Simulation summary

the reaction Ir(MeCp)(chd)(g) + 63/2 H2O2(g) → Ir(s) + 12 CO2(g) + 39 H2O(g) (chd: 1,3-cyclohexadiene) was studied in ωB97M(2) with measured sublimation enthalpies (remark: the same calculation in ωB97M-V missed its lab check), where its reaction enthalpy at 298 K equals -104.07 eV.